Simulation summary

At the r2SCAN meta-GGA level, KMnFeTe3 (space group Cmcm) shows a net spin moment of 0.00 μB per atom.

At the r²SCAN+U level, Cd2NiWO6 (space group R-3) shows a net spin moment of 0.00 μB per atom.

At the GGA-PBE level, Cs2TlAlF6 (space group Fm-3m) shows a net spin moment of 0.00 μB per atom.

According to r2SCAN meta-GGA, rhombohedral NiRhF₆ (space group R-3) has a net spin moment of 0.38 μB per atom.